At the r²SCAN+rVV10 level, a surface Si atom (bonded to Si and 4 Ti, and to Mo of the adsorbate; 0.1 Å below the adsorbate-free surface's top heavy atom; one of 2 alike) beside intact adsorbed MoCl5 on bare, unpassivated (001) surface of the C54 polymorph of TiSi2 (coverage 0.64 × 10¹⁴ cm⁻²) (remark: the thin slab distorts; the surface is metastable, as it has a lower form; at best metastable, as a reacted form is lower) shows a Si–Si bond length of 2.44 Å, a minimum Si–Ti bond length of 2.55 Å, a Si-Ti bond length (max) of 2.82 Å and a length of the Si-Mo bond to the adsorbed species of 2.50 Å. At the PBEsol ΔSCF on r²SCAN geometries level, an Al atom (bonded to 1 O at 1.93 Å and 7 Ti at 2.74 to 3.10 Å; 3.1 Å from the defect's centre; in the electrode's outer plane) at a Ti vacancy (in the electrode's outer plane) in a stack of amorphous HfO2 between Ti3AlC(001) electrodes (remark: atoms' shifts narrowly missed their lab check; one small model of the interface; the stack's own moments are left out; the frozen core made Al's shifts 12% off in test molecules) shows an Al 2p CLS vs. the average BE in the defect-free electrode interior of 0.32 eV, an Al 2p binding energy shift due to initial-state effects, relative to the line averaged over the electrode interior before the defect is introduced of 0.39 eV and an Al 2p BE shift due to core-hole screening, relative to the mean line inside the electrode with the defect absent of -0.07 eV. According to HSE06 ΔSCF on r²SCAN+rVV10 geometries, an N atom (in C6H15InN; bonded to 3 C; accepting an H bond from O) of the adsorbed product of the step O-H* + InMe2(dmp) → O-InMe(dmp)* + CH4 (dmp = 3-dimethylaminopropyl) on hydroxylated wurtzite ZnO(0001) (5.6 bridging OH/nm²) (coverage 0.92 × 10¹⁴ cm⁻²) (remark: not checked against measurements; the slab has an unscreened polarization field; the product may have lower forms) has a core-level N 1s binding-energy shift (relative to N bonded to 3 C and In in gaseous InMe2(dmp)) of -2.36 eV. According to HSE06 on r²SCAN geometries, an O atom (bonded to 2 Ga and 1 Zn; 2.47 Å from the defect) at an O vacancy with two H 3.4 and 5.8 Å away (charge +2; as one H on metal and a hydroxyl; the missing O was bonded to 2 Ga and 1 Zn; the metals nearest to the vacant site are Ga at 1.7 Å, Ga at 2.0 Å, Zn at 2.2 Å, Ga at 3.3 Å and Zn at 3.4 Å) in a-Ga-Zn-O (cation ratio Ga:Zn = 2:1) (remark: such values missed their lab check; a learned potential made the glass; includes a lasting rearrangement of the glass) has a ¹⁷O quadrupolar coupling constant C_Q of 3.98 MHz. According to DD-RSH-CAM, Ga on Ca's site in CaF2 [Fm-3m] has a nearest-neighbor Ga-F distance (charge state -3) of 2.44 Å and a Ga off-site displacement, q = -3 of 0.80 Å. According to r²SCAN, elemental tin (Sn) [I41/amd] (A5 (β-Sn) structure, shear system (010)[100], other stress components free to relax) has an effective elastic constant of the slowest sound wave at shear strain γ = 14% of 6.0 GPa. According to ωB97X-D3(BJ), gaseous AsCl2(OiPr)⁺ (doublet, cation of: dichloro(isopropoxy)arsine) (remark: the ion is at best metastable) has a maximum Hirshfeld spin population on a single Cl atom of 0.17 and a net spin on the OCH(CH₃)₂ ligand by Hirshfeld partitioning of 0.23. At the harmonic transition-state theory on RPBE//rev-vdW-DF2 level, the reaction Co(acac)3* → Co(CH3C(O)CHC(CH2)O)(acac)2* + H* on Si-terminated CoSi2(111) precovered with 6.1 H per nm² (1.49 nm² cell, acac: acetylacetonate) (remark: may be too fast, as any rise to the separated fragments isn't counted; the reactant is unbound in this method, so this means little) shows a decadic logarithm of the forward rate coefficient in s⁻¹ at 200 °C of 8.4, a decadic logarithm of the forward rate coefficient in s⁻¹ at 300 °C of 9.6 and a decadic logarithm of the forward rate coefficient in s⁻¹ at 400 °C of 10.4. According to rev-vdW-DF2, F in place of one Ru atom 2.3 Å below the Ru(10-11) surface has a z(F) − z(top atoms of clean surface) of -2.98 Å, a distance of F from the ideal lattice position of 0.71 Å, a nearest-neighbor F–Ru distance of 2.27 Å, a Bader effective charge of F of -0.68 e and a largest atomic displacement in the host lattice of 0.08 Å. At the r²SCAN level, an O atom (bonded to 4 In at 2.12 to 2.30 Å) in amorphous mixed oxide of indium, gallium and zinc in the atomic proportions 10:1:1 (pristine, quenched model 6) (remark: such values missed their lab check; a learned potential made the glass) shows a ¹⁷O quadrupolar coupling constant C_Q of -1.62 MHz and an asymmetry ηQ of the quadrupole coupling tensor of 0.56. At the r²SCAN on r²SCAN+rVV10 geometries level, intact adsorbed Mo(NMe2)4 on pristine Mo(110) (coverage 0.89 × 10¹⁴ cm⁻²) (remark: partly dissociated, with a bond stretched by over 18%) shows a work function of the adsorbate-covered surface of 2.90 eV. At the harmonic transition-state theory on r²SCAN+rVV10//rev-vdW-DF2 level, the reaction Si2H6* → 2 SiH3* on Ni-terminated δ-Ni2Si(100) (axes b < a < c) precovered with 5.7 Cl per nm² (simulation cell of 1.05 nm² in the surface plane) (remark: the same calculation in rev-vdW-DF2 missed its lab check on clean surfaces' barriers; a lower path, on which other bonds change too, may exist) shows a log10 kb (s⁻¹ per site, unit coverages) at 300 °C of -7.0 and a log10 γ (reaction probability per gas-phase collision with the surface, no blocking by the layer, 300 °C) of 0.0. At the binary-encounter-Bethe (BEB) theory on G0W0 levels//ωB97X-D3(BJ) level, gaseous WCp(CO)2(NO) (name: dicarbonyl(cyclopentadienyl)(nitrosyl)tungsten) (remark: not checked against measurements) shows a total EI cross section (50 eV) of 25.0 Å², a total EI cross section (70 eV) of 26.7 Å², a total EI cross section (100 eV) of 26.4 Å², a total EI cross section (200 eV) of 21.4 Å², a total EI cross section (500 eV) of 12.9 Å² and a total EI cross section (1000 eV) of 7.87 Å². According to B3LYP-D4/C-PCM, the second intermediate formed when F⁻ cleaves the Si-O bond of SiF3-OSi(OH)3 (cluster model of SiO2) in water (2 further explicit waters, etchant at 1 mol/L, associative path; at this point: adduct) has a Si–O(leaving group) distance of 1.730 Å. According to RPA@PBEsol on r²SCAN+rVV10 geometries, two MoSSe layers stacked halfway between AbA BcB and AbA CaC, the top one S-Mo-Se and the bottom one Se-Mo-S from below (biaxially strained by -4%, stacking written from the bottom layer up, anion sites capitalized) (remark: not checked against measurements; sensitive to the layer spacing, which this method didn't relax) has a relative energy with respect to AbA BcB stacking of 12.52 meV per unit cell. According to DD-RSH-CAM, the point defect Si_Se in paraguanajuatite (dibismuth triselenide) (Wyckoff position 6c, coordinated by 3 Bi at an average distance of 2.85 Å) (remark: a further charge may be stable; this method missed its lab check) has a most positive thermodynamically stable charge state of 4 e and a lowest stable net charge of 0.00 e. At the harmonic transition-state theory on optB88-vdW//rev-vdW-DF2 level, CH2N(ads) → HCN(ads) + H(ads) on Ti5Si3(0001) with mixed Si/Ti termination (remark: the same calculation in rev-vdW-DF2 missed its lab check on barriers; the program warned about an electronic state) shows a decadic logarithm of the forward rate coefficient in s⁻¹ at 200 °C of 8.7, a decadic logarithm of the forward rate coefficient in s⁻¹ at 300 °C of 9.4, a decadic logarithm of the forward rate coefficient in s⁻¹ at 400 °C of 9.9 and a log10 kb (s⁻¹ per site, unit coverages) at 300 °C of -4.8. According to DD-RSH-CAM, the point defect F_i in stibnite diantimony trisulfide (remark: a lower state may be missing; a further charge may be stable; this method missed its lab check) has a lowest stable net charge of -1 e. According to rev-vdW-DF2, the reaction AlBr* + H* → Al* + HBr* on Al-terminated D023-ZrAl3(110) (remark: this method puts whole depositions too far uphill) has a surface reaction energy ΔE, each adsorbate in its own cell of 1.53 eV. According to TASK on r²SCAN geometries, Tl-doped InP (F-43m, 6.25% of In sites substituted, 1.2×10²¹ cm⁻³) (periodically arranged neutral impurities, cell dimensions from r2SCAN+rVV10 for the undoped crystal, no spin-orbit interaction) (remark: the same calculation in HSE06 missed its lab check) has a calculated change in Eg with doping (host-like valence edge to host-like conduction edge) of -0.173 eV. At the r²SCAN+rVV10 level, a short-circuited Mo(110)/Hf0.5Zr0.5O2(001)/Mo(110) capacitor with a polar Pca2_1 film (film of 8 cation layers, cation-ordered alloy, lattice-matched bcc Mo, sharp interfaces and a single domain, cubic fluorite as the P = 0 reference, upward polarization, one extra H atom between bottom-counted cation planes 5 and 6, areal density (1/79) Å⁻², no net charge in the cell, plane numbering starting at the interface P points away from) (remark: not checked against measurements) shows a DOS at the Fermi level in cation layer 7 of 0.010 per eV per cation and a DOS at the Fermi level in cation layer 8 of 0.17 per eV per cation. According to PBEsol on r²SCAN geometries, an added Rh atom in a-LaAlO3 (charge state +1, EF at midgap, averaged over the lowest-energy site of each cell) (remark: not checked against measurements; a learned potential made the glass) has an E_sol vs. bulk Rh of 1.99 eV and a solution energy relative to a free Rh atom of -4.68 eV. According to ωB97M-V/SMD//B3LYP-D4, the wet-etch step in which aqueous OH⁻ breaks the Ge-O bond of the GeO cluster model Ge(OH)-OGeOH (microsolvated by 3 extra waters, 1 mol/L etchant, associative route) (remark: this method missed its lab check) has a gas-phase electronic contribution to the activation free energy at 25 °C of 77.8 kJ mol⁻¹, a ΔΔG‡_solv (continuum model, 25 °C) of 1.0 kJ mol⁻¹, a zero-point correction to the Gibbs free energy barrier at 25 °C of -4.8 kJ mol⁻¹, a thermal enthalpy term ΔH‡_therm of the Gibbs energy of activation at 25 °C of -1.2 kJ mol⁻¹ and an entropic component of the activation free energy (−TΔS, 25 °C) of 0.1 kJ mol⁻¹. At the transition-state theory on HSE06-D3(BJ)//r²SCAN+rVV10 with a ωB97M-V cluster correction level, the reaction N-H* + GeMe4 → N-GeMe3* + CH4 (first ligand exchange) on (0001) surface of β-Si3N4 covered with NH2 (6.0 nm⁻²) and NH (6.0 nm⁻²) (periodic cell with a 1.50 nm² cross section) (remark: r2SCAN+rVV10 missed its lab check on barriers) shows a log10 of the rate constant (s⁻¹) for reaction from the adsorbed state at 100 °C of -21.3, a log10 of the rate constant (s⁻¹) for reaction from the adsorbed state at 200 °C of -14.2, a log10 of the rate constant (s⁻¹) for reaction from the adsorbed state at 300 °C of -9.6 and a log10 of the rate constant (s⁻¹) for reaction from the adsorbed state at 400 °C of -6.4. At the r²SCAN+rVV10 level, a C atom (bonded to 2 C and F; one of 2 alike) of intact adsorbed hexafluorobutadiene on fluorinated m-HfO2(-111) slab with 18.3 F atoms per nm² of surface (coverage 0.76 × 10¹⁴ cm⁻²) (remark: the surface is metastable, as it has a lower form) shows a d_min(C–C) of 1.33 Å, a maximum C–C bond length of 1.43 Å, a carbon–fluorine bond length of 1.35 Å and a z coordinate relative to the highest non-hydrogen atom of the slab without adsorbate of 1.8 Å. At the HSE06 (partly with r²SCAN force constants) + T-matrix and Boltzmann transport level, Sc on Al's site in α-Al2O3 [R-3c] (charge -1, 1 unpaired electron, no free-carrier scattering, 1e20 defects/cm³, averaged over directions) (remark: the same calculation in r2SCAN missed its lab check on dopants that give free carriers; the defect's scattering is probably a little low; leaves out scattering by the defect's spin or reorientation) shows a lattice thermal conductivity at 300 K with defect scattering from force-constant changes only of 30.2 W/m-K. According to HISS, an interface-adjacent H interstitial at the coherent Al0.5Ga0.5N/GaN(0001) heterointerface (0.1 Å into the Al0.5Ga0.5N from interface 2, the N face, (000-1), of GaN against Al0.5Ga0.5N, bonded to 1 Ga + 1 N at charge +1, bonded to 2 Al + 1 Ga at charge -1) (remark: one site in one model; one charge is only metastable; the same calculation in HSE06 missed its lab check) has a Fermi level position above the GaN VBM where the stable charge state changes between +1 and 0 of 4.16 eV. At the optB88-vdW on rev-vdW-DF2 geometries level, an ordered monolayer of the thiol C12H26S (R-SH → RS* + H*, R = dodecyl, H* on a surface anion) on bare RuO2(110) surface (remark: this kind of calculation missed its lab check; r2SCAN+rVV10's magnetism here may be an artefact; at one density or more, a packing that reacted further is lower, so the layer may not last; at one density or more, without spin, though the layer may be magnetic) shows a coverage Γ of lowest E per molecule (tested at 2.55, 3.4 and 5.1) of 2.55 molecules/nm². At the HISS level, the point defect Se_O in monoclinic zirconium(IV) oxide [P21/c] (on O bonded to 4 Zr at 2.21 Å on average, magnetization 0 μB per cell at charge +4 and 1 μB per cell at charge +3, not the lowest-energy form at charge +3) (remark: it has rearranged away from the named sites; one charge is never the lowest (negative U)) shows a mass-weighted lattice relaxation ΔQ between the +4 and +3 charge states of 3.97 amu^½ Å and a maximum ionic displacement between the +4 and +3 charge states of 0.35 Å. According to r²SCAN+rVV10, the reaction Hf* + 4 F* + 3 Zn(C2H5)2(g) → Hf vacancy + HfF(C2H5)3(g) + 3 ZnF(C2H5)(g) at a top Hf atom (originally bonded to 6 F) on amorphous HfOF2 (1.39 nm² cell) (remark: this method missed its lab check on which materials etch; one site of one small amorphous model) has an overall reaction energy per removed atom of 6.46 eV. According to PBEsol ΔSCF on r²SCAN+rVV10 geometries, a C atom (in C4H12NSi; bonded to 3 H and C; one of 2 alike) of the adsorbed product of the step O-H* + SiH2(NEt2)2 → O-SiH2(NEt2)* + HNEt2 on OH/H-terminated Ge(100)-(2×1) (one of each per dimer, all OH on the same side of the dimer row) (coverage 0.78 × 10¹⁴ cm⁻²) (remark: not checked against measurements; the product may have lower forms) has a ΔBE(C 1s) relative to the C bonded to 3 H and C in gaseous bis(diethylamino)silane of -0.63 eV. According to rev-vdW-DF2 on r²SCAN+rVV10 geometries, the reaction As-As + HCl → As-Cl + H-As of one molecule with one As-As bond in amorphous-phase As2Se3 (bond length 2.52 Å at one typical site, As under attack bonded to 2 Se and 1 As, leaving As to 2 Se and 1 As, inclined 93° and 106° to the bond) (remark: barely checked against measurements; a learned potential made the glass; other bonds change too; probably about 0.2 eV too low, to judge by coupled cluster on molecules; the highest of 4 saddles) has a reaction barrier measured from the free molecule and the empty glass of 1.12 eV and a barrier height from the molecule's lowest-energy configuration adjacent to the bond of 1.45 eV.